DFT results

With HSE06 (relaxed in HSE06), we obtain for O-site vacancy in an amorphous InGaZnO4 model cooled at 3 K/ps (E_F at CBM, ½O2 as reference state, 168-atom structure no. 8) (remark: a learned potential made the glass; not checked against measurements; corrected for the glass's own relaxation) a formation plus migration energy for long-range diffusion, from the lowest-energy site, charge state +2 of 3.93 eV.